At the r2SCAN+rVV10 with HSE06 band edges level, Pnma SrCaSn(100) on P21/c TaON(100) shows a valence band offset Ev(film) − Ev(substrate) of 2.47 eV and a conduction band offset Ec(film) − Ec(substrate) of 0.0159 eV.

At the r2SCAN+rVV10 with HSE06 band edges level, the hexagonal GaN(0001)A/ε-GaSe(0001) heterojunction shows a valence band offset Ev(film) − Ev(substrate) of -2.27 eV and a conduction band offset Ec(film) − Ec(substrate) of -0.850 eV.

At the r2SCAN+rVV10 with HSE06 band edges level, F-43m GaN(110) on F-43m ZnTe(110) shows a valence band offset Ev(film) − Ev(substrate) of -1.23 eV and a conduction band offset Ec(film) − Ec(substrate) of -0.256 eV.

At the r2SCAN+rVV10 with HSE06 band edges level, the spinel MgSc2S4(100)/chalcopyrite CaGeN2(001) heterojunction shows a valence band offset Ev(film) − Ev(substrate) of 0.248 eV and a conduction band offset Ec(film) − Ec(substrate) of -1.15 eV.

According to r2SCAN+rVV10 with HSE06 band edges, the cubic GaP(110)/cubic BeS(110) heterojunction has a valence band offset Ev(film) − Ev(substrate) of 1.52 eV and a conduction band offset Ec(film) − Ec(substrate) of -0.350 eV.

According to r2SCAN+rVV10 with HSE06 band edges, Fd-3m CoAl2O4(100) on I4/mmm Sr3Ti2O7(001) has a valence band offset Ev(film) − Ev(substrate) of 0.110 eV and a conduction band offset Ec(film) − Ec(substrate) of 1.75 eV.

At the r2SCAN+rVV10 with HSE06 band edges level, the trigonal ZrS2(0001)/SiC(111)B (F-43m) heterojunction shows a valence band offset Ev(film) − Ev(substrate) of -0.345 eV and a conduction band offset Ec(film) − Ec(substrate) of -0.898 eV.

At the r2SCAN+rVV10 with HSE06 band edges level, the cubic Mg2Ge(110)/tetragonal CuInS2(110) heterojunction shows a valence band offset Ev(film) − Ev(substrate) of 0.928 eV and a conduction band offset Ec(film) − Ec(substrate) of 0.161 eV.

According to r2SCAN+rVV10 with HSE06 band edges, the cubic CeO2(110)/orthorhombic Sb2S3(100) heterojunction has a valence band offset Ev(film) − Ev(substrate) of -1.84 eV and a conduction band offset Ec(film) − Ec(substrate) of -0.146 eV.

According to r2SCAN+rVV10 with HSE06 band edges, the tetragonal InGaSb2(100) [zincblende (110)]/cubic PbTe(100) heterojunction has a valence band offset Ev(film) − Ev(substrate) of 0.799 eV and a conduction band offset Ec(film) − Ec(substrate) of 0.527 eV.

According to r2SCAN+rVV10 with HSE06 band edges, Aea2 Si2CN4(100) on Fm-3m BaSe(100) has a valence band offset Ev(film) − Ev(substrate) of -2.39 eV and a conduction band offset Ec(film) − Ec(substrate) of 0.707 eV.

According to r2SCAN+rVV10 with HSE06 band edges, Fd-3m Ag2MoO4(111) on Fm-3m CaF2(111), fit 2 has a valence band offset Ev(film) − Ev(substrate) of 3.16 eV and a conduction band offset Ec(film) − Ec(substrate) of -2.83 eV.

At the r2SCAN+rVV10 with HSE06 band edges level, the rhombohedral CaCN2(01-12)/hexagonal Mg3BN3(10-10) heterojunction shows a valence band offset Ev(film) − Ev(substrate) of -0.783 eV and a conduction band offset Ec(film) − Ec(substrate) of 1.49 eV.

At the r2SCAN+rVV10 with HSE06 band edges level, the tetragonal BaTiO3(100)/orthorhombic AlO2H(100) heterojunction shows a valence band offset Ev(film) − Ev(substrate) of 0.914 eV and a conduction band offset Ec(film) − Ec(substrate) of -3.65 eV.

At the r2SCAN+rVV10 with HSE06 band edges level, the cubic GaP(110)/cubic RuS2(100) heterojunction, lattice match 2 shows a valence band offset Ev(film) − Ev(substrate) of 0.639 eV and a conduction band offset Ec(film) − Ec(substrate) of 1.10 eV.

At the r2SCAN+rVV10 with HSE06 band edges level, the tetragonal Sr2ZnN2(001)/rhombohedral YOF(0001) heterojunction shows a valence band offset Ev(film) − Ev(substrate) of 5.05 eV and a conduction band offset Ec(film) − Ec(substrate) of 0.00708 eV.

At the r2SCAN+rVV10 with HSE06 band edges level, the tetragonal MgF2(110)/tetragonal MgH2(110) heterojunction shows a valence band offset Ev(film) − Ev(substrate) of -3.95 eV and a conduction band offset Ec(film) − Ec(substrate) of 0.801 eV.

At the r2SCAN+rVV10 with HSE06 band edges level, the trigonal MgAl2C2(0001)/tetragonal CuInSe2(101) heterojunction shows a valence band offset Ev(film) − Ev(substrate) of 0.0172 eV and a conduction band offset Ec(film) − Ec(substrate) of 1.80 eV.

According to r2SCAN+rVV10 with HSE06 band edges, Fm-3m LiI(100) on I4/mmm Ba2SnO4(001) has a valence band offset Ev(film) − Ev(substrate) of 2.29 eV and a conduction band offset Ec(film) − Ec(substrate) of 2.84 eV.

According to r2SCAN+rVV10 with HSE06 band edges, P-3m1 SnS2(0001) on Fm-3m ZrO2(111) has a valence band offset Ev(film) − Ev(substrate) of 0.179 eV and a conduction band offset Ec(film) − Ec(substrate) of -2.53 eV.

At the r2SCAN+rVV10 with HSE06 band edges level, P-3m1 Ge2Sb2Te5(0001) on F-43m InP(111)A, fit 2 shows a valence band offset Ev(film) − Ev(substrate) of -0.109 eV and a conduction band offset Ec(film) − Ec(substrate) of -1.16 eV.

At the r2SCAN+rVV10 with HSE06 band edges level, the trigonal SrZn2P2(0001)/paraelectric BaAl2O4(10-10) heterojunction, lattice match 2 shows a valence band offset Ev(film) − Ev(substrate) of 2.68 eV and a conduction band offset Ec(film) − Ec(substrate) of -1.51 eV.

At the r2SCAN+rVV10 with HSE06 band edges level, the olivine-type Ca2GeO4(101)/monoclinic Lu2SiO5(10-1) heterojunction shows a valence band offset Ev(film) − Ev(substrate) of -0.376 eV and a conduction band offset Ec(film) − Ec(substrate) of -1.44 eV.

At the r2SCAN+rVV10 with HSE06 band edges level, the tetragonal ZnSnAs2(110)/cubic InP(110) heterojunction shows a valence band offset Ev(film) − Ev(substrate) of 0.523 eV and a conduction band offset Ec(film) − Ec(substrate) of -0.216 eV.